{"formula": "a-InGaZnO₄ at a low density of 5.53 g/cm³", "case": "In atom (neighbours O at 2.05, 2.09, 2.10, 2.20 and 2.23 Å; nearest metal Ga at 3.07 Å; 3.52 Å from the defect) at interstitial H (charge 0; as H on metal; nearest metals Zn at 1.7 Å, Zn at 1.7 Å, Ga at 3.0 Å, Zn at 3.3 Å and In at 3.4 Å)", "xc": "LAK on r2SCAN geometries", "remark": "a learned potential made the glass; the structure isn't a minimum in HSE06; the isotropic part lacks core polarization; this form is never the stable one in HSE06", "isotropic ¹¹⁵In hyperfine coupling [MHz]": -28.3, "principal ¹¹⁵In hyperfine value (smallest in size) [MHz]": -27.6, "principal ¹¹⁵In hyperfine value (middle in size) [MHz]": -28.1, "principal ¹¹⁵In hyperfine value (largest in size) [MHz]": -29.1}